DFT results

According to LDA, a (111) superlattice of rock-salt SrO and BaO (2 and 1 cation planes in turn, stress-free) (remark: not checked against measurements) has an energy relative to 0.667 rock-salt SrO + 0.333 rock-salt BaO of 37.0 meV per formula unit.